Relaxed structures from a DFT study of SiH2Cl2 adsorbed on bare NiO(100)

They can include metastable forms and reference structures, such as a clean host or a free molecule. Learned potentials proposed many of the starting structures, and made any amorphous part.

A slab (Cl2H2Ni48O48Si), relaxed in r2SCAN+rVV10 with the first 32 atoms held:
101
Lattice="11.7369 0 0 0 11.7369 0 0 0 25" pbc="T T F"
O 1.479 1.464 5
O 4.413 1.464 5
O 7.348 1.464 5
O 10.282 1.464 5
Ni 0.016 2.931 5.016
Ni 2.951 2.931 5.016
Ni 5.885 2.931 5.016
Ni 8.819 2.931 5.016
O 1.479 4.398 5
O 4.413 4.398 5
O 7.348 4.398 5
O 10.282 4.398 5
Ni 0.016 5.865 5.016
Ni 2.951 5.865 5.016
Ni 5.885 5.865 5.016
Ni 8.819 5.865 5.016
O 1.479 7.332 5
O 4.413 7.332 5
O 7.348 7.332 5
O 10.282 7.332 5
Ni 0.016 8.799 5.016
Ni 2.951 8.799 5.016
Ni 5.885 8.799 5.016
Ni 8.819 8.799 5.016
O 1.479 10.266 5
O 4.413 10.266 5
O 7.348 10.266 5
O 10.282 10.266 5
Ni 0.016 11.733 5.016
Ni 2.951 11.733 5.016
Ni 5.885 11.733 5.016
Ni 8.819 11.733 5.016
Ni 1.46 1.469 7.036
O 2.937 5.87 7.05
Ni 10.261 10.261 7.05
O 0.016 0.022 7.075
O 2.902 0.02 7.103
Ni 4.393 1.463 7.069
Ni 7.33 1.464 7.056
Ni 10.263 1.466 7.063
O 0.004 2.911 7.09
O 2.909 2.911 7.1
O 5.867 2.936 7.054
O 8.799 2.93 7.058
Ni 1.462 4.399 7.054
Ni 4.402 4.403 7.05
Ni 7.334 4.399 7.057
Ni 10.266 4.398 7.054
O 5.869 5.869 7.053
O 8.797 5.867 7.054
O 11.729 5.869 7.052
Ni 1.464 7.332 7.053
Ni 4.401 7.336 7.056
Ni 7.333 7.333 7.054
Ni 10.263 7.33 7.056
O 2.931 8.797 7.055
O 5.868 8.799 7.052
O 8.798 8.8 7.055
O 11.724 8.797 7.051
Ni 1.467 10.266 7.058
Ni 4.394 10.27 7.054
Ni 7.329 10.266 7.057
O 5.866 11.734 7.057
O 8.8 11.729 7.055
Ni 5.846 0 9.104
O 10.24 1.432 9.11
O 4.405 1.489 9.096
O 7.319 1.466 9.113
Ni 5.864 2.935 9.098
Ni 8.78 2.929 9.101
O 1.464 4.424 9.064
O 4.419 4.439 9.086
O 7.323 4.4 9.115
O 10.228 4.422 9.094
Ni 2.917 5.885 9.092
Ni 5.859 5.878 9.098
Ni 8.777 5.868 9.1
Ni 11.717 5.87 9.094
O 1.45 7.33 9.109
O 4.386 7.337 9.113
O 7.319 7.333 9.114
O 10.246 7.328 9.116
Ni 2.91 8.795 9.101
Ni 5.851 8.796 9.098
Ni 8.769 8.79 9.1
Ni 11.712 8.774 9.096
O 1.41 10.236 9.079
O 4.412 10.235 9.079
O 10.226 10.241 9.103
O 7.314 10.266 9.115
Ni 11.639 11.642 9.101
Ni 8.759 11.73 9.099
Ni 3.005 3.019 9.173
Ni 11.67 2.992 9.197
Ni 2.979 11.663 9.23
O 1.421 1.4 9.463
H 0.179 2.882 10.885
Si 1.251 1.717 11.101
Cl 2.779 11.728 11.557
Cl 2.693 3.135 11.704
H 0.353 1.009 12.036

A slab (Cl2H2Ni48O48Si), relaxed in r2SCAN+rVV10 with the first 32 atoms held:
101
Lattice="11.7369 0 0 0 11.7369 0 0 0 25" pbc="T T F"
O 1.479 1.464 5
O 4.413 1.464 5
O 7.348 1.464 5
O 10.282 1.464 5
Ni 0.016 2.931 5.016
Ni 2.951 2.931 5.016
Ni 5.885 2.931 5.016
Ni 8.819 2.931 5.016
O 1.479 4.398 5
O 4.413 4.398 5
O 7.348 4.398 5
O 10.282 4.398 5
Ni 0.016 5.865 5.016
Ni 2.951 5.865 5.016
Ni 5.885 5.865 5.016
Ni 8.819 5.865 5.016
O 1.479 7.332 5
O 4.413 7.332 5
O 7.348 7.332 5
O 10.282 7.332 5
Ni 0.016 8.799 5.016
Ni 2.951 8.799 5.016
Ni 5.885 8.799 5.016
Ni 8.819 8.799 5.016
O 1.479 10.266 5
O 4.413 10.266 5
O 7.348 10.266 5
O 10.282 10.266 5
Ni 0.016 11.733 5.016
Ni 2.951 11.733 5.016
Ni 5.885 11.733 5.016
Ni 8.819 11.733 5.016
Ni 1.452 1.461 7.037
Ni 4.404 4.403 7.048
Ni 10.262 10.261 7.049
O 8.794 11.726 7.05
O 0.012 0.014 7.096
O 2.905 0.022 7.103
Ni 4.399 1.461 7.06
Ni 7.333 1.464 7.054
Ni 10.263 1.464 7.051
O 0.013 2.918 7.091
O 2.905 2.909 7.08
O 5.867 2.939 7.051
O 8.795 2.936 7.053
Ni 1.462 4.397 7.068
Ni 7.335 4.402 7.056
Ni 10.268 4.398 7.054
O 0 5.864 7.059
O 2.936 5.863 7.055
O 5.865 5.866 7.055
O 8.799 5.867 7.054
Ni 1.465 7.333 7.056
Ni 4.399 7.336 7.058
Ni 7.332 7.332 7.054
Ni 10.267 7.33 7.057
O 2.931 8.797 7.057
O 5.867 8.797 7.052
O 8.796 8.794 7.053
O 11.729 8.795 7.053
Ni 1.466 10.27 7.068
Ni 4.395 10.269 7.054
Ni 7.33 10.264 7.056
O 5.867 11.733 7.056
O 10.226 1.447 9.063
O 4.421 1.502 9.084
O 7.324 1.462 9.109
Ni 5.877 2.936 9.096
Ni 8.781 2.929 9.095
Ni 3.014 3.004 9.109
O 1.484 4.405 9.113
O 4.411 4.426 9.102
O 7.324 4.403 9.116
O 10.232 4.424 9.094
Ni 2.918 5.887 9.099
Ni 5.859 5.877 9.101
Ni 8.78 5.869 9.1
Ni 11.719 5.869 9.102
O 1.45 7.33 9.113
O 4.386 7.336 9.115
O 7.318 7.33 9.114
O 10.252 7.326 9.115
Ni 2.91 8.802 9.103
Ni 5.853 8.795 9.098
Ni 8.77 8.788 9.098
Ni 11.714 8.784 9.099
O 4.417 10.236 9.079
O 10.216 10.228 9.088
O 1.425 10.251 9.093
O 7.315 10.264 9.114
Ni 5.856 11.735 9.102
Ni 8.767 11.728 9.093
Ni 11.656 2.977 9.199
Ni 2.999 11.679 9.232
Ni 11.63 11.652 9.166
O 1.516 1.49 9.464
H 0.034 2.736 10.885
Si 1.202 1.665 11.101
Cl 2.93 0.138 11.562
Cl 11.526 0.227 11.722
H 1.927 2.576 12.011
